Computed values

AlP(100) grown on AlInAs2(001) [zincblende (100)]; r2SCAN+rVV10 with HSE06 band edges; valence-band offset (film minus the substrate): -0.43 eV; conduction-band offset (film minus the substrate): 0.43 eV
PaOBr3(001) grown on GaAs(110); r2SCAN+rVV10 with HSE06 band edges; valence-band offset (film minus the substrate): -2.20 eV; conduction-band offset (film minus the substrate): -0.70 eV
a-Hf0.6Si0.4O1.45N0.36–GaN interface; r2SCAN with hybrid band edges (remark: a learned potential made the glass); hole injection barrier: 0.322 eV
Ru(10-10)/K(110) stack; r2SCAN+rVV10; ideal work of separation (W_sep): 1.35 J m-2; d_min (film–substrate): 3.31 Å; CPD: 2.45 eV
Ga0.1875In0.8125P/Al0.5625In0.4375As interface, (001) orientation, at the in-plane lattice constant of InP; HSE06 + spin-orbit coupling; conduction-band offset (second layer minus the first layer): 0.247 eV; valence-band offset (first layer minus the second layer): -0.087 eV; theoretical energy gap of the first layer: 1.368 eV; theoretical energy gap of the second layer: 1.528 eV
CoSi contact to diamond(111); DFT (r2SCAN); interfacial energy σ: 3.46 J m-2
Mo(111)/Mg4Ta2O9(0001) stack; r2SCAN+rVV10 (remark: this method failed a lab check: work of separation); ideal work of separation (W_sep): 1.41 J m-2
CoPt gate on a-HfO2; DFT (r2SCAN) (remark: a learned potential made the glass; this method failed a lab check: effective work function on HfO₂); effective metal work function: 4.768 eV
Ni2B(110)/TiAlN2(001) [rock salt (100)] stack; r2SCAN+rVV10; ideal work of separation (W_sep): 3.49 J m-2; d_min (film–substrate): 2.05 Å; CPD: 3.14 eV
Ca(111) on C(111) (diamond structure); r2SCAN+rVV10 (remark: this method failed its lab check); separation work: 1.64 J m-2; interfacial work of adhesion (bounded above by 2γ of the metal): 1.12 J m-2; contact angle: 0 deg
Li3TaO4(001)/Si(100) stack; r2SCAN+rVV10; d_min (film–substrate): 1.69 Å; interfacial dipole shift: -2.04 eV
AuSn(0001)/Bi2Ti4O11(100) stack; r2SCAN+rVV10 (remark: this method failed a lab check: work of separation); ideal work of separation (W_sep): 0.37 J m-2